First-principles data

the gas-phase dissociative ionization e⁻ + NiBr(NH2) → Ni(NH2)⁺ + Br + 2 e⁻ | CCSD(T)//ωB97X-D3(BJ) (remark: not checked against measurements) | reaction threshold energy from thermochemistry at 0 K 11.25 eV
the gas-phase ion-pair formation e⁻ + GaMe2(PH3) → GaMe2⁻ + PH3⁺ + e⁻ | CCSD(T)//ωB97X-D3(BJ) (remark: not checked against measurements) | reaction threshold energy from thermochemistry at 0 K 9.05 eV
dissociative attachment of a free electron to an isolated AuCl molecule to form Au⁻ and Cl | B2GP-PLYP-D3(BJ)//ωB97X-D3(BJ) (remark: not checked against measurements) | reaction threshold energy from thermochemistry at 0 K 0.70 eV
gas-phase dissociative ionization e⁻ + CoCp2 → CoCp⁺ + Cp + 2 e⁻ | ωB97M-V//ωB97X-D3(BJ) (remark: not checked against measurements; a ground state's spin is unsure) | reaction threshold energy from thermochemistry at 0 K 10.25 eV
gas-phase dissociative electron attachment e⁻ + Si2H5(NiPr2) → SiH3SiH2NCH(CH3)2 + iPr⁻, parent molecule: (diisopropylamino)disilane | PBE0-D3(BJ)//ωB97X-D3(BJ) (remark: not checked against measurements) | reaction threshold energy from thermochemistry at 0 K 3.65 eV
gas-phase negative ion formation via e⁻ + AlClBr2 → AlBr2⁻ + Cl | B2GP-PLYP-D3(BJ)//ωB97X-D3(BJ) (remark: not checked against measurements) | reaction threshold energy from thermochemistry at 0 K 2.41 eV
electron-induced loss of a singly charged hydrogen cation from gas-phase SO(OH)2 leaving neutral SO2(OH) and 2 free electrons, parent molecule: sulfurous acid | PBE0-D3(BJ)//ωB97X-D3(BJ) (remark: not checked against measurements) | reaction threshold energy from thermochemistry at 0 K 17.18 eV
dissociative electron ionisation of an isolated FeF molecule into Fe⁺, neutral F and 2 outgoing electrons | ωB97M-V//ωB97X-D3(BJ) (remark: not checked against measurements; a ground state's spin is unsure) | reaction threshold energy from thermochemistry at 0 K 12.56 eV
the gas-phase dissociative ionization e⁻ + TaH2Cl3 → TaH2Cl2⁺ + Cl + 2 e⁻ | r2SCAN-D4//ωB97X-D3(BJ) (remark: not checked against measurements) | reaction threshold energy from thermochemistry at 0 K 11.98 eV
gas-phase dissociative ionization e⁻ + W(NtBu)(NMe2)2 → W(NMe2)2 + NtBu⁺ (rearranged) + 2 e⁻ | ωB97M-V//ωB97X-D3(BJ) (remark: not checked against measurements; a ground state's spin is unsure) | reaction threshold energy from thermochemistry at 0 K 11.67 eV
gas-phase dissociative electron attachment e⁻ + TeCl(NHMe) → Te(NHMe)⁻ + Cl | B2GP-PLYP-D3(BJ)//ωB97X-D3(BJ) (remark: not checked against measurements) | reaction threshold energy from thermochemistry at 0 K 1.20 eV
the gas-phase dissociative ionization e⁻ + TiF(NH2) → TiF⁺ + NH2 + 2 e⁻ | CCSD(T)//ωB97X-D3(BJ) (remark: not checked against measurements) | reaction threshold energy from thermochemistry at 0 K 11.12 eV